Calculated properties

According to r2SCAN, WCoMn<sub>2</sub>O<sub>6</sub> [R3] has a highest spin magnetic moment among all atomic sites of 4.480 μB.
According to HSE06, Fe<sub>2</sub>BiTiO<sub>6</sub> [R3] (P = 3 GPa) has a highest spin magnetic moment among all atomic sites of 4.125 μB.
According to LDA+U, Cu<sub>3</sub>TiO<sub>4</sub> [P2/m] (P = 4.5 GPa) has a highest spin magnetic moment among all atomic sites of 0.686 μB.
At the PBE+U level, Cs2AuMnF6 [Fm-3m] shows a highest spin magnetic moment among all atomic sites of 4.350 μB.
According to PBE, Co<sub>2</sub>BaAsPO<sub>8</sub> [R3] (biaxial ε<sub>∥</sub> = -2%, (0001) plane) has a highest spin magnetic moment among all atomic sites of 2.579 μB, a strain energy per atom of 5.648 meV per atom and an average in-plane stress (tensile positive) of -3.425 GPa.
According to PBEsol+U, rokühnite (H<sub>4</sub>FeO<sub>2</sub>Cl<sub>2</sub>) ((010) biaxial strain, ε<sub>∥</sub> = +1.5%, ε<sub>⊥</sub> = 0) has a highest spin magnetic moment among all atomic sites of 3.777 μB.
At the LDA level, MnCs<sub>2</sub>Te<sub>2</sub> [Ibam] (uniaxial strain ε = -4.5% along [010]) shows a highest spin magnetic moment among all atomic sites of 4.679 μB.
At the PBE+rVV10L+U level, Ti<sub>2</sub>MnCdO<sub>6</sub> [R-3] (R-3 ordering, 100% unlike pairs) shows a highest spin magnetic moment among all atomic sites of 4.595 μB.
At the PBE level, Fe3Co2NiB2 [P21] shows a highest spin magnetic moment among all atomic sites of 2.360 μB.
At the PBE+D3(BJ) level, ReMo<sub>3</sub>S<sub>5</sub>Se<sub>3</sub> [P3m1] ((0001) biaxial strain, ε<sub>∥</sub> = +1.6%, ε<sub>⊥</sub> = 0) shows a highest spin magnetic moment among all atomic sites of 0.394 μB, a strain energy per atom of 5.509 meV per atom and an average in-plane stress (tensile positive) of 3.262 GPa.
At the PBE+U level, EuY3Pd4Ge4 [Pmmn] shows a highest spin magnetic moment among all atomic sites of 6.680 μB.
According to r2SCAN, CoP<sub>2</sub>O<sub>4</sub> [P4<sub>2</sub>/mbc] has a highest spin magnetic moment among all atomic sites of 2.680 μB.
According to PBEsol, Mn<sub>2</sub>FeAgO<sub>6</sub> [R3] has a highest spin magnetic moment among all atomic sites of 3.389 μB.
According to r2SCAN0+D4, NdNaS<sub>2</sub> [R-3m] ((0001) biaxial strain, ε<sub>∥</sub> = +1%, ε<sub>⊥</sub> = 0) has a highest spin magnetic moment among all atomic sites of 2.992 μB.
At the LDA+U level, Ti<sub>2</sub>SrB<sub>2</sub>O<sub>7</sub> [R32] (+3% strain along the [11-20] axis, no transverse cell relaxation) shows a highest spin magnetic moment among all atomic sites of 0.953 μB.
According to PBE, Cr<sub>3</sub>SiP [Pnma] has a highest spin magnetic moment among all atomic sites of 0.860 μB.
According to PBE+U, TiZrMn<sub>2</sub>O<sub>6</sub> [R3] has a highest spin magnetic moment among all atomic sites of 4.528 μB.
At the PBE+U level, MnNiSnO4 [Imma] shows a highest spin magnetic moment among all atomic sites of 4.570 μB.
According to PBE, LiNd2AgAs4 [P-4m2] has a highest spin magnetic moment among all atomic sites of 2.907 μB.
According to HSEsol, VTi<sub>2</sub>HfO<sub>8</sub> [Pm] (uniaxial strain ε = +2.4% along [100]) has a highest spin magnetic moment among all atomic sites of 0.785 μB.
At the r2SCAN level, PbVCaO<sub>5</sub> [C2/m] shows a highest spin magnetic moment among all atomic sites of 0.000 μB.
According to WC, VTiHf<sub>2</sub>O<sub>8</sub> [P2/m] (+4.5% shear, axes [001] and [010]) has a highest spin magnetic moment among all atomic sites of 0.979 μB.
According to HSEsol, Na2MnO3 [C2/m] (remark: not the ground state) has a highest spin magnetic moment among all atomic sites of 3.039 μB.
At the PBE+U level, CoCa<sub>2</sub>As<sub>2</sub>O<sub>8</sub> [C2/m] shows a highest spin magnetic moment among all atomic sites of 2.720 μB.
According to PBEsol, TiMnPr<sub>2</sub>O<sub>6</sub> [Fm-3m] (remark: not the ground state) has a highest spin magnetic moment among all atomic sites of 2.152 μB.
According to r2SCAN, RbCd3CoF9 [Cc] has a highest spin magnetic moment among all atomic sites of 2.780 μB.
According to r2SCAN, Li2CrMnO4 [C2/c] has a highest spin magnetic moment among all atomic sites of 3.710 μB.
According to PBE, Fe<sub>12</sub>Y<sub>2</sub>P<sub>7</sub> [P-3] has a highest spin magnetic moment among all atomic sites of 0.890 μB.
According to PBE, Cu<sub>7</sub>Co<sub>3</sub>Sb<sub>3</sub> [P6<sub>3</sub>] has a highest spin magnetic moment among all atomic sites of 0.250 μB.
At the PBEsol level, GdLaPd4 [F-43m] (-1% biaxial strain in the (001) plane) shows a highest spin magnetic moment among all atomic sites of 6.766 μB, a strain energy per atom of 1.707 meV per atom and an average in-plane stress (tensile positive) of -1.453 GPa.
At the PBE+U level, AlV<sub>2</sub>O<sub>5</sub> [Cmcm] shows a highest spin magnetic moment among all atomic sites of 1.530 μB.
According to optB88-vdW, NiBaSe<sub>2</sub> [R-3m] (biaxial ε<sub>∥</sub> = -1%, (0001) plane) has a highest spin magnetic moment among all atomic sites of 1.173 μB.